Simulation summary

Ti$_2$AlS$_4$ (Fd$\bar{3}$m), P = 9 GPa / GFN1-xTB (tight binding) / density of states within about 0.4 eV of the Fermi level 1.737 states/eV per atom
MnZnTiO$_4$ (Imma) / PW91 / density of states within about 0.4 eV of the Fermi level 0.349 states/eV per atom / spin polarisation near the Fermi level 40.58 % / largest spin moment on one atom 4.185 μB
HfCoNiSi$_2$ (P4$_2$/mmc) / LDA (VWN) / density of states within about 0.4 eV of the Fermi level 0.668 states/eV per atom / largest spin moment on one atom 0.001 μB
cementite (triiron carbide), +2% uniaxial strain parallel to [001] / LDA / density of states within about 0.4 eV of the Fermi level 0.811 states/eV per atom / spin polarisation near the Fermi level -31.17 % / largest spin moment on one atom 2.089 μB
Hf$_2$Zr$_5$N$_7$ (C2/m), C2/m ordered phase, 48% dissimilar pairs / PBE / density of states within about 0.4 eV of the Fermi level 0.322 states/eV per atom / energy relative to the C2/m order with 38% unlike pairs 0.762 meV/atom
NbW$_2$Mo$_2$Si$_{10}$ (Fmmm), -0.8% (100) biaxial strain / PBEsol / density of states within about 0.4 eV of the Fermi level 0.208 states/eV per atom / energy relative to the unstrained cell 3.183 meV/atom / mean in-plane stress, positive in tension -4.691 GPa
Ti3C2Ge (P63/mmc), -1.6% biaxial strain in the (0001) plane / PBEsol (remark: doubtful: the average over energy may be far from the value at the Fermi level itself, and can even change the other way) / density of states within about 0.4 eV of the Fermi level 0.312 states/eV per atom
Ag3CuIn8 (C222), -3% biaxial strain in the (001) plane / PBE (remark: doubtful) / density of states within about 0.4 eV of the Fermi level 0.341 states/eV per atom / energy relative to the unstrained cell 18.35 meV/atom
MnAl6 (Cmcm) / MS2 / density of states within about 0.4 eV of the Fermi level 0.285 states/eV per atom
Mo$_6$InS$_8$ (R$\bar{3}$), (0001) in-plane biaxial strain of -2.25%, no out-of-plane cell relaxation / PBEsol (remark: doubtful) / density of states within about 0.4 eV of the Fermi level 0.479 states/eV per atom
monoclinic Mo3ReS7Te (Cm, no. 8), +0.75% biaxial strain in the (100) plane / revTPSS / density of states within about 0.4 eV of the Fermi level 0.236 states/eV per atom
V$_3$PtZn$_8$ (P4/mmm) / r2SCAN (remark: not the ground state) / density of states within about 0.4 eV of the Fermi level 0.476 states/eV per atom / spin polarisation near the Fermi level -35.88 % / largest spin moment on one atom 1.784 μB
Ru$_2$CoPtSi$_8$ (R3m) / vdW-DF-C09 / density of states within about 0.4 eV of the Fermi level 0.373 states/eV per atom
WTaS$_4$ (P$\bar{3}$m1) / PBE+D3(BJ) (remark: doubtful) / density of states within about 0.4 eV of the Fermi level 0.319 states/eV per atom
PdNi$_6$Cu$_2$Sn$_3$ (P$\bar{3}$m1), P = 4.5 GPa / PBE / density of states within about 0.4 eV of the Fermi level 0.576 states/eV per atom
GaB$_2$Sb$_2$P (Amm2) / r2SCAN+rVV10 / density of states within about 0.4 eV of the Fermi level 0.138 states/eV per atom